transition-state theory on ωB97M-V//r2SCAN+rVV10 run on amorphous Al2O3 with 7.2 OH per 100 Å² of surface, reaction Mo(MeCp)(CO)2(NO) → Mo(MeCp)(CO)(NO)* + CO (Mo(MeCp)(CO)2(NO) = dicarbonyl(methylcyclopentadienyl)(nitrosyl)molybdenum), 1.11 nm² slab cell, gas phase at 10 Pa (remark: not checked against measurements; one patch of a glass that a learned potential made; the slab has a lower form) finished: kB T² d ln k_des/dT for the gaseous product at 250 °C = 0.11 eV, log10 of the desorption rate constant of the gaseous product in s⁻¹ at 250 °C = 12.8
r2SCAN run on amorphous InGaZnO4 generated with a cooling rate of 270 K/ps, O atom (bonded to 2 Ga and 1 Zn; 3.74 Å from the defect) at interstitial H (charge +1; as a hydroxyl; nearest metals Ga at 2.3 Å, Ga at 2.7 Å, Zn at 2.7 Å, In at 2.8 Å and Zn at 3.0 Å) (remark: such values missed their lab check; a learned potential made the glass) finished: C_Q(¹⁷O) = 4.24 MHz, electric-field-gradient (EFG) asymmetry η = 0.74
optB86b-vdW run on 2L-PtSe2 (antiparallel, AbC AcB → AbC BaC sliding), -2% equibiaxial strain, bottom-up stacking notation, uppercase anions (remark: not checked against measurements; sensitive to the choice of valence shells) finished: shear domain wall energy (Frenkel-Kontorova model) = 0.851 eV/nm, tensile domain wall energy (Frenkel-Kontorova model) = 1.461 eV/nm, tensile domain wall thickness in the FK model = 4.71 nm
r2SCAN-D4//ωB97X-D3(BJ) run on gas-phase dissociative electron attachment e⁻ + ZnCl2(OMe2) → ZnCl2⁻ + Me2O (remark: not checked against measurements) finished: thermochemical threshold at 0 K = -0.48 eV
LDA run on rutile TiO2 with 1 Ti replaced by Ge in a supercell of 8 formula units, single-domain (110)-oriented film, pseudomorphic on RuO2, Cm symmetry, axes of the ideal rutile cell with a ≤ b, at 0 K and constant strain (remark: the same calculation in r2SCAN+rVV10 missed its lab check; a very soft mode makes the permittivity uncertain normal to the film; for one orientation of the dopants; the cell is polar, so this may be a frozen ferroelectric's response; undoped rutile TiO2 comes out much too soft) finished: lowest principal static dielectric constant = 190, intermediate principal static dielectric constant = 226, highest principal value of the static permittivity tensor = 382
r2SCAN+rVV10 run on one Cu atom on free-standing graphene with a 21.8° tilt boundary of pentagons and heptagons (remark: this method missed its lab check) finished: −ΔE_ads at the most stable site, relative to the free atom = 0.84 eV, ETS (through-sheet penetration, free atom = 0) = 4.21 eV, ΔE at the most stable site vs. bulk Cu = 3.30 eV, energy relative to bulk Cu at the transition state for passing through = 8.34 eV, energy relative to an adatom on the pristine sheet at its deepest site = -0.21 eV, relative energy of the pass-through transition state (zero: adatom on pristine sheet) = 4.83 eV
RPBE//r2SCAN+rVV10 run on Ag(100) slab, initially bare, with Cl surface coverage of 18.1 atoms per square nanometre, removal of one surface atom as AgCl(g), 1.33 nm² surface cell (remark: not checked against measurements; a rebuilt layer, which a real surface needn't reach; an upper bound) finished: minimum removal energy over the sites sampled, any ligands coming from the surface = 1.15 eV
optB88-vdW//rev-vdW-DF2 run on AlH2(N(CH3)2) adsorbed on Al/Co-terminated CoAl(110) (remark: the same calculation in rev-vdW-DF2 missed its lab check on binding energies) finished: ΔG of adsorption at 200 °C and a pressure of 10 Pa, harmonic adsorbate model = -2.18 eV, ΔG of adsorption at 300 °C and a pressure of 10 Pa, harmonic adsorbate model = -1.93 eV, ΔG of adsorption at 400 °C and a pressure of 10 Pa, harmonic adsorbate model = -1.69 eV
ωB97M-V/C-PCM//B3LYP-D4 run on oxidation of the germanium model compound GeHF2–GeH3 at its Ge–Ge bond by the HO2⁻ anion in water, 3 additional explicit water molecules, 1 M etchant, stepwise oxidation (remark: this method missed its lab check; probably too high, as this functional overestimates saddles with a long O-O bond; ωB97M-V's barriers for Ge and SiGe are far above those from measured etch rates) finished: free energy of activation ΔG_act (25 °C, max. rise from reactants or any prior minimum, even off-path) = 100.4 kJ/mol, per-bond log10 TST rate (rate in s⁻¹) for 1 M etchant at T = 25 °C = -4.8
rev-vdW-DF2 run on reaction Ir(MeCp)(chd)* + O* → Ir(cyclo[CH2CHCHCHCHCH])(MeCp)* + OH* on Ir(111) precovered with 7.4 O per nm², 1.61 nm² cell, chd: 1,3-cyclohexadiene (remark: this method missed its lab check on clean surfaces' barriers; an adsorbed state may be short-lived; the barrier may be too high, as the path starts above the reactants' lowest state) finished: Ea relative to separately adsorbed reactants = 0.85 eV
HSE06 run on monoclinic diarsenic triselenide in P2_1/c, fluorine interstitial (F_{i}) (remark: a lower state may be missing; a charge may not be stable; the guest may have taken a host atom's site; this method missed its lab check) finished: highest thermodynamically stable charge state = 3 e
optB88-vdW//rev-vdW-DF2 run on surface step SiF* + H* → HF* + Si* over Si-terminated NiSi2(111) (remark: not checked against measurements) finished: ΔE of reaction with adsorbates at infinite separation = 1.05 eV
RPBE//r2SCAN+rVV10 run on Si(111), with one H on each top Si atom, etch step (*Si)SiH2Cl + HF(g) → *SiH + SiH2ClF(g) (HF breaking the last Si-Si back bond), 1.15 nm² cell (remark: not checked against measurements) finished: ΔE_ads before reaction (negative if bound) = -0.06 eV, energy change of reaction, separated reactants to products after desorption = -1.25 eV, reaction energy from the separated reactants to the adsorbed products, before desorption = -1.11 eV, desorption energy (E_des) of the gas-phase product = -0.14 eV
transition-state theory on r2SCAN+rVV10 run on amorphous HfO2 with 6.7 OH per 100 Å² of surface, reaction HfCl4 → HfCl3* + Cl* at a full inhibitor layer of HCOOH (bound by HCOOH + OH* → CHO2* + H2O; 6.7 per nm²), 1.19 nm² slab cell, gas phase at 10 Pa (remark: not checked against measurements; from a constrained structure, not a true saddle; one patch of a glass that a learned potential made; other bonds change too; with estimated vibrations) finished: log10 A (s⁻¹), reaction from the adsorbed state, 250 °C = 13.1
ωB97M-V//ωB97X-D3(BJ) run on intermediate of the gas-phase reaction Hf(CH3O)3Cp + HOSiH2OSiH2OH → Hf(OSiH2OSiH2OH)(CH3O)2Cp + CH3OH, singlet, whose only reacting bonds are the old Hf-O and the old H-O and the new Hf-O and the new H-O, off the path; path: direct proton transfer from the second OH; second reactant: a molecular model of a pair of neighbouring silanols; surface modeled: silica (remark: not checked against measurements) finished: H_rel (298 K, separated reactants as zero) = -104.4 kJ/mol
HISS run on As dangling bond (backed by one Al, one Ga and one In) with added Cl near the interface of Al2O3 on As-terminated In0.5Ga0.5As(001), 0.8 Å inside In0.5Ga0.5As from interface 2, where its bottom As-terminated (001) surface meets Al2O3 (remark: one site in one model; the defect moves or rebonds away from this site; the site was built around H, so may be tight; a lower structure may be missing; the passivant doesn't stay bonded at the defect; includes a wider rearrangement of the stack; not checked against measurements) finished: Cl binding energy Eb (free-atom reference, positive if bound, EF at In0.5Ga0.5As midgap) = 2.55 eV